{"compound": "Eu₂Zn₄Si₃Ge", "space_group": "Amm2", "method": "HSE06", "DOS near EF (about ±0.4 eV) [states/eV per atom]": 0.176, "degree of spin polarisation around EF [%]": 19.80, "maximum site-projected spin moment [Bohr magnetons]": 6.968}
{"compound": "BiInP₂", "space_group": "R3m", "method": "r2SCAN", "DOS near EF (about ±0.4 eV) [states/eV per atom]": 0.362}